Simulation summary

formula  case  method  remark  result
bare Mo(110)  reaction MoO2Cl2 → MoOCl2* + O* at a full inhibitor layer of butylamine (bound by BuNH2 → C4H10N* + ½ H2; 5.9 per nm²), less one molecule per cell,, 1.54 nm² cell, gas at 10 Pa  transition-state theory on rev-vdW-DF2//r²SCAN+rVV10  not checked against measurements; from a constrained structure, not a true saddle; the adsorbed precursor is ionized, so this holds only at about one per cell; the top may be a constrained point on the way into the layer; with estimated vibrations  Arrhenius activation energy of the reaction from the adsorbed state (400 °C) 0.36 eV; log10 of the rate constant of the reaction from the adsorbed state in s⁻¹ (400 °C) 9.4
amorphous WO₃ with 4.1 × 10¹⁴ OH/cm² (model of W native oxide)  reaction O-H* + MoO2Cl2 → O-MoO2Cl* + HCl at a full inhibitor layer of bis(dimethylamino)dimethylsilane (bound by SiMe2(NMe2)2 + 2 H* → SiC4H13N* + C2H7N; 2.0 per nm²), less one molecule per cell,, 1.46 nm² cell, gas at 10 Pa  transition-state theory on ωB97M-V//r²SCAN+rVV10  not checked against measurements; from a constrained structure, not a true saddle; one patch of a glass that a learned potential made; with estimated vibrations  Arrhenius activation energy of the reaction from the adsorbed state (400 °C) 0.64 eV; log10 of the rate constant of the reaction from the adsorbed state in s⁻¹ (400 °C) 8.4; log10 of the reverse rate constant in s⁻¹ (400 °C) 9.4; log10 of the reaction probability per collision (400 °C) -0.8
clean (0001) facet of Ru  reaction iPrOH → C3H7O* + H* (by C-H scission; iPrOH = isopropanol), 1.01 nm² cell, gas at 10 Pa  transition-state theory on optB88-vdW//r²SCAN+rVV10  r2SCAN+rVV10 missed its lab check on sticking probabilities  Arrhenius activation energy of the reaction from the adsorbed state (250 °C) 0.61 eV; log10 of the rate constant of the reaction from the adsorbed state in s⁻¹ (250 °C) 6.2; log10 of the reverse rate constant in s⁻¹ (250 °C) 5.5; log10 of the reaction probability per collision (250 °C) -2.1
bare TiN(100)  reaction WF6 → WF6* (between the inhibitors) at a full inhibitor layer of butanethiol (bound by BuSH → C4H9S* + ½ H2; 5.6 per nm²), less one molecule per cell,, 1.78 nm² cell, gas at 10 Pa  transition-state theory on rev-vdW-DF2//r²SCAN+rVV10  not checked against measurements; from a constrained structure, not a true saddle; the inhibitors move aside, over an unknown barrier; the reference layer relaxed to a lower form; the top may be a constrained point on the way into the layer; with estimated vibrations  Arrhenius activation energy of the reaction from the adsorbed state (400 °C) 0.28 eV; log10 of the rate constant of the reaction from the adsorbed state in s⁻¹ (400 °C) 10.1; log10 of the reverse rate constant in s⁻¹ (400 °C) 7.0; log10 of the forward rate per site in s⁻¹, ignoring the reverse reaction (400 °C) 1.2
a-SiO₂ (4.1 OH/nm²)  reaction [C2H3O2]* + MoF6 → F* + [C2H3O2]MoF5 at a full inhibitor layer of acetic acid (bound by AcOH + OH* → C2H3O2* + H2O; 3.4 per nm²), less one molecule per cell,, 1.45 nm² cell, gas at 10 Pa  transition-state theory on r²SCAN+rVV10  not checked against measurements; from a constrained structure, not a true saddle; one patch of a glass that a learned potential made; the slab has a lower form; with estimated vibrations  Arrhenius activation energy of the reaction from the adsorbed state (400 °C) 0.79 eV; log10 of the prefactor of the reaction from the adsorbed state in s⁻¹ (400 °C) 13.2; log10 of the rate constant of the reaction from the adsorbed state in s⁻¹ (400 °C) 7.3; log10 of the reverse rate constant in s⁻¹ (400 °C) 1.9; log10 of the reaction probability per collision (400 °C) -6.9
amorphous HfO2 with 6.7 OH per nm²  reaction Hf(NMe2)4 → HfC8H24N4(H)* (in which the surface's O-H bond parts, with what it took from the surface in brackets; Hf(NMe2)4 = tetrakis(dimethylamido)hafnium) at a full inhibitor layer of acetylacetone (enol) (bound by Hacac + OH* → C5H7O2* + H2O; 3.3 per nm²), less one molecule per cell,, 1.19 nm² cell, gas at 10 Pa  transition-state theory on optB88-vdW//r²SCAN+rVV10  not checked against measurements; from a constrained structure, not a true saddle; one patch of a glass that a learned potential made; the top may be a constrained point on the way into the layer; with estimated vibrations  Arrhenius activation energy of the reaction from the adsorbed state (250 °C) 0.42 eV; log10 of the rate constant of the reaction from the adsorbed state in s⁻¹ (250 °C) 4.8; log10 of the reverse rate constant in s⁻¹ (250 °C) 11.4; log10 of the forward rate per site in s⁻¹, ignoring the reverse reaction (250 °C) -1.8
bare Cu(111)  reaction tBuCOOH → O2CtBu* + H* (by O-H scission; tBuCOOH = pivalic acid), 0.88 nm² cell, gas at 10 Pa  transition-state theory on optB88-vdW//r²SCAN+rVV10  r2SCAN+rVV10 missed its lab check on sticking probabilities  Arrhenius activation energy of the reaction from the adsorbed state (250 °C) 0.57 eV; log10 of the rate constant of the reaction from the adsorbed state in s⁻¹ (250 °C) 7.4; log10 of the reverse rate constant in s⁻¹ (250 °C) 4.3; log10 of the reaction probability per collision (250 °C) -3.5
clean (110) facet of W  reaction MoCl5 → MoCl4* + Cl* at a full inhibitor layer of trimethylamine (bound by NMe3 → C3H8N* + ½ H2; 3.4 per nm²), 1.48 nm² cell, gas at 10 Pa  transition-state theory on r²SCAN+rVV10  not checked against measurements; with estimated vibrations  Arrhenius activation energy of the reaction from the adsorbed state (400 °C) 0.33 eV; log10 of the prefactor of the reaction from the adsorbed state in s⁻¹ (400 °C) 13.2; log10 of the rate constant of the reaction from the adsorbed state in s⁻¹ (400 °C) 10.7; log10 of the reverse rate constant in s⁻¹ (400 °C) 11.7; log10 of the forward rate per site in s⁻¹, ignoring the reverse reaction (400 °C) 4.1
amorphous Si₃N₄ with 4.3×10¹⁴ cm⁻² NH₂ and 4.3×10¹⁴ cm⁻² NH  reaction N-H* + RuCp2 → N-Ru(C5H5)* + CpH (RuCp2 = bis(cyclopentadienyl)ruthenium) at a full inhibitor layer of acetic acid (bound by AcOH + NH2* → C2H3O2* + NH3; 4.3 per nm²), 1.16 nm² cell, gas at 10 Pa  transition-state theory on r²SCAN+rVV10  not checked against measurements; its edge-sharing tetrahedra may be unusually reactive; one patch of a glass that a learned potential made; the slab has a lower form; with estimated vibrations  Arrhenius activation energy of the reaction from the adsorbed state (250 °C) 3.21 eV; log10 of the prefactor of the reaction from the adsorbed state in s⁻¹ (250 °C) 11.8; log10 of the rate constant of the reaction from the adsorbed state in s⁻¹ (250 °C) -19.2; log10 of the reverse rate constant in s⁻¹ (250 °C) 4.4; Arrhenius activation energy of desorption of the gaseous product (250 °C) 1.22 eV; log10 of the prefactor of desorption of the gaseous product in s⁻¹ (250 °C) 18.4
a-Ta₂O₅ (4.7 OH/nm²)  reaction [C4H9S]* + MoO2Cl2 → Cl* + [C4H9S]MoO2Cl at a full inhibitor layer of butanethiol (bound by BuSH + OH* → C4H9S* + H2O; 3.1 per nm²), less one molecule per cell,, 1.27 nm² cell, gas at 10 Pa  transition-state theory on optB88-vdW//r²SCAN+rVV10  not checked against measurements; one patch of a glass that a learned potential made; the slab has a lower form; with estimated vibrations  Arrhenius activation energy of the reaction from the adsorbed state (400 °C) 0.42 eV; log10 of the rate constant of the reaction from the adsorbed state in s⁻¹ (400 °C) 9.7; log10 of the reverse rate constant in s⁻¹ (400 °C) 9.4; Arrhenius activation energy of desorption of the gaseous product (400 °C) 1.16 eV; log10 of the rate constant of desorption of the gaseous product in s⁻¹ (400 °C) 10.9; log10 of the reaction probability per collision (400 °C) -0.6
amorphous Al2O3 with 7.2 OH per nm²  reaction [C2H3O2]* + WCl5 → Cl* + [C2H3O2]WCl4* at a full inhibitor layer of acetic acid (bound by AcOH + OH* → C2H3O2* + H2O; 5.4 per nm²), less one molecule per cell,, 1.11 nm² cell, gas at 10 Pa  transition-state theory on r²SCAN+rVV10  not checked against measurements; from a constrained structure, not a true saddle; one patch of a glass that a learned potential made; the reference layer relaxed to a lower form; the slab has a lower form; with estimated vibrations  Arrhenius activation energy of the reaction from the adsorbed state (400 °C) 1.88 eV; log10 of the prefactor of the reaction from the adsorbed state in s⁻¹ (400 °C) 13.2; log10 of the rate constant of the reaction from the adsorbed state in s⁻¹ (400 °C) -0.9; log10 of the reverse rate constant in s⁻¹ (400 °C) 7.8; log10 of the forward rate per site in s⁻¹, ignoring the reverse reaction (400 °C) -4.0